DFT results

Crystal, Space group, System, Method, Remark, Result
high-temperature BaGeO3, -, -, r2SCAN with HSE06 band edges, only lower bounds, p-type doping limit above the VBM 1.17 eV; n-type Fermi-level limit below the conduction band edge 0.52 eV
AgInSeS, I-42d, random alloy, r2SCAN+rVV10, -, average Ag–Se nearest-neighbor distance 2.66 Å; average Ag–S nearest-neighbor distance 2.53 Å; average In–Se nearest-neighbor distance 2.59 Å; average In–S nearest-neighbor distance 2.49 Å
Ga3MgSr (101), I-4m2, "terminated by a half layer of Sr, with Ga beneath", r²SCAN, -, workfunction 3.09 eV
ThAu2, P6/mmm, "(10-10) surface, ending in Au over Th", r²SCAN, -, surface formation energy 1.55 J/m²
H6K2O10SeTe (10-1), C2/c, "K-terminated, with H beneath", r²SCAN, -, offset of occupied surface levels above the VB edge 0.15 eV; isotropic part of the surface stress tensor (positive for tension) 0.0 N/m
wurtzite AlN, -, hafnium-titanium pair (Hf(Al)–Ti(Al)), r²SCAN, at or just beyond a band edge in HSE06, (-2/-1) thermodynamic transition level above the valence band edge 5.11 eV
FeAl3, P42/mnm, "(101) surface, ending in Al over Al and Al, from the bulk band edges", r²SCAN, -, E_vac − E_VBM 4.05 eV
Ti0.077Si0.923C, F-43m, chemically disordered alloy, r²SCAN, -, average volume per atom 10.5 Å^3/atom